DFT results

HSE06 on r2SCAN+rVV10 geometries gives an antiparallel bilayer of GaSe-type AlSe on PtSe2 in AbC AccA stacking (sites lettered from the bottom, anions in capitals, strained to a common lattice) (remark: not checked against measurements) an energy of the top of the valence band measured from the vacuum level on the upper side, at 0.24 of the distance from Γ to K of -5.835 eV, a projected weight of the highest-energy valence band state on layer 1 from the bottom of 67 %, a projected weight of the highest-energy valence band state on layer 2 from the bottom of 33 %, a CBM energy vs. the upper vacuum level (at 0.44 of Γ→M) of -3.992 eV, a layer-projected weight of the conduction band minimum (CBM) on layer 1 from the bottom of 97 % and a layer-projected weight of the conduction band minimum (CBM) on layer 2 from the bottom of 3 %.
optB86b-vdW gives a parallel bilayer of CdCl2 in AbC BcA stacking (sites lettered from the bottom, anions in capitals) (remark: not checked against measurements) a valence band edge E_v relative to the vacuum above the top surface of -8.060 eV and a vacuum-aligned CBM (top-side vacuum reference) of -4.362 eV.
optB86b-vdW gives ZrSSe(S-Zr-Se)/ZrSe₂ in AbC AbC stacking, ZrSSe on top and its atoms listed from the bottom (stacking sequence read from the bottom up, capital letters denote anions, lattice-matched by strain) (remark: not checked against measurements) a valence band edge E_v relative to the vacuum above the top surface of -5.663 eV and a vacuum-aligned CBM (top-side vacuum reference) of -5.392 eV.
rev-vdW-DF2 gives a 6-layer stack of BN in Ab Bc Ab Bc Ca Ab stacking (stacking order: bottom → top, anions: uppercase) (remark: not checked against measurements) a valence band edge E_v relative to the vacuum above the top surface of -5.621 eV and a vacuum-aligned CBM (top-side vacuum reference) of -1.599 eV.
optB86b-vdW gives an antiparallel bilayer of GaSe-type AlS on GaS in AbbA BaaB stacking (sites lettered from the bottom, anions in capitals, strained to a common lattice) (remark: not checked against measurements) a valence band edge E_v relative to the vacuum above the top surface of -6.156 eV and a vacuum-aligned CBM (top-side vacuum reference) of -4.292 eV.
HSE06 on r2SCAN+rVV10 geometries gives α-In₂Se₃-type AlGaS₂Se monolayer, atomic planes S/Al/Se/Ga/S from bottom to top (relaxed from a polar start, tetrahedral metal below and octahedral metal above) (remark: not checked against measurements; another form is lower than the polar one) an E_VBM − E_vac(top) at 0.08 of the way from Γ to M of -6.755 eV and a conduction band minimum at M relative to the top vacuum level of -4.979 eV.
r2SCAN+rVV10 predicts that a bilayer of GaSe-type Ga2SeTe (Te-Ga-Ga-Se from the bottom) on ZrSe2 in AbC BccB stacking (stacking sequence read from the bottom up, capital letters denote anions, lattice-matched by strain) (remark: not checked against measurements; rough, as the gap is nearly or fully closed) has a VBM at Γ relative to the vacuum level above of -5.455 eV, a projected weight of the highest-energy valence band state on layer 1 from the bottom of 0.00 %, a projected weight of the highest-energy valence band state on layer 2 from the bottom of 100 %, a conduction band minimum at M relative to the top vacuum level of -5.394 eV, a layer-projected weight of the conduction band minimum (CBM) on layer 1 from the bottom of 99 % and a layer-projected weight of the conduction band minimum (CBM) on layer 2 from the bottom of 1 %.
LDA predicts that a SnSSe (Se-Sn-S from the bottom) on SnS₂ bilayer in AbC BcA stacking (stacking sequence read from the bottom up, capital letters denote anions, lattice-matched by strain) (remark: not checked against measurements) has a valence band edge E_v relative to the vacuum above the top surface of -6.312 eV and a vacuum-aligned CBM (top-side vacuum reference) of -5.903 eV.
rev-vdW-DF2 with spin-orbit coupling predicts that a bilayer of GaSe-type GaInSe2 (Se-Ga-In-Se from the bottom) on GaSe-type GaInSe2 (Se-In-Ga-Se from the bottom) in AbbA CbbC stacking (stacking order: bottom → top, anions: uppercase) (remark: not checked against measurements) has an energy of the top of the valence band measured from the vacuum level on the upper side, at 0.15 of the distance from Γ to K of -5.815 eV, a projected weight of the highest-energy valence band state on layer 1 from the bottom of 50 %, a projected weight of the highest-energy valence band state on layer 2 from the bottom of 50 %, a CBM energy at the Γ point referenced to the top-surface vacuum level of -4.930 eV, a layer-projected weight of the conduction band minimum (CBM) on layer 1 from the bottom of 50 % and a layer-projected weight of the conduction band minimum (CBM) on layer 2 from the bottom of 50 %.
r2SCAN+rVV10 gives a 5-layer stack of InSe in AbbA CaaC AbbA BccB CaaC stacking (stacking order: bottom → top, anions: uppercase) (remark: not checked against measurements) an energy of the top of the valence band measured from the vacuum level on the upper side, at 0.07 of the distance from Γ to K of -5.670 eV, a projected weight of the highest-energy valence band state on layer 1 from the bottom of 10 %, a projected weight of the highest-energy valence band state on layer 2 from the bottom of 25 %, a projected weight of the highest-energy valence band state on layer 3 from the bottom of 31 %, a projected weight of the highest-energy valence band state on layer 4 from the bottom of 24 % and a projected weight of the highest-energy valence band state on layer 5 from the bottom of 10 %.
HSE06 on r2SCAN+rVV10 geometries gives PtSSe stacked AbC AcB on a PtS₂ layer, its S side down and Se side up (S-Pt-Se) (stacking sequence read from the bottom up, capital letters denote anions, lattice-matched by strain) (remark: not checked against measurements) an energy of the top of the valence band measured from the vacuum level on the upper side, at 0.23 of the distance from Γ to K of -5.555 eV, a projected weight of the highest-energy valence band state on layer 1 from the bottom of 45 %, a projected weight of the highest-energy valence band state on layer 2 from the bottom of 55 %, a CB edge position (0.75 of the way from the zone centre to K) vs. top vacuum level of -3.920 eV, a layer-projected weight of the conduction band minimum (CBM) on layer 1 from the bottom of 11 % and a layer-projected weight of the conduction band minimum (CBM) on layer 2 from the bottom of 89 %.
LDA predicts that a bilayer of ZrSSe (Se-Zr-S from the bottom) on GaSe in AbbA BaC stacking (sites lettered from the bottom, anions in capitals, strained to a common lattice) (remark: not checked against measurements) has a valence band edge E_v relative to the vacuum above the top surface of -5.838 eV and a vacuum-aligned CBM (top-side vacuum reference) of -5.370 eV.
r2SCAN+rVV10 gives a bilayer of GaSe-type In2SSe (S-In-In-Se from the bottom) in AbbA BccB stacking (stacking order: bottom → top, anions: uppercase) (remark: not checked against measurements) an energy of the top of the valence band measured from the vacuum level on the upper side, at 0.19 of the distance from Γ to K of -5.987 eV, a projected weight of the highest-energy valence band state on layer 1 from the bottom of 61 %, a projected weight of the highest-energy valence band state on layer 2 from the bottom of 39 %, a CBM energy at the Γ point referenced to the top-surface vacuum level of -4.341 eV, a layer-projected weight of the conduction band minimum (CBM) on layer 1 from the bottom of 33 % and a layer-projected weight of the conduction band minimum (CBM) on layer 2 from the bottom of 67 %.
LDA gives an SnS-type monolayer of Sn₂SeTe (Sn and Se above, Sn and Te below) (relaxed from a polar initial structure) (remark: not checked against measurements) a valence band edge E_v relative to the vacuum above the top surface of -4.169 eV and a vacuum-aligned CBM (top-side vacuum reference) of -3.710 eV.
r2SCAN+rVV10 gives a parallel bilayer of MgCl2 on PtS2 in AbC BcA stacking (sites lettered from the bottom, anions in capitals, strained to a common lattice) (remark: not checked against measurements) an energy of the top of the valence band measured from the vacuum level on the upper side, at 0.25 of the distance from Γ to K of -6.533 eV, a projected weight of the highest-energy valence band state on layer 1 from the bottom of 98 %, a projected weight of the highest-energy valence band state on layer 2 from the bottom of 2 %, a CBM energy vs. the upper vacuum level (at 0.46 of Γ→M) of -4.539 eV, a layer-projected weight of the conduction band minimum (CBM) on layer 1 from the bottom of 99 % and a layer-projected weight of the conduction band minimum (CBM) on layer 2 from the bottom of 1 %.
LDA predicts that SnSSe stacked AbC AcB on a ZrSe₂ layer, its Se side down and S side up (Se-Sn-S) (stacking sequence read from the bottom up, capital letters denote anions, lattice-matched by strain) (remark: not checked against measurements) has a valence band edge E_v relative to the vacuum above the top surface of -5.856 eV and a vacuum-aligned CBM (top-side vacuum reference) of -5.617 eV.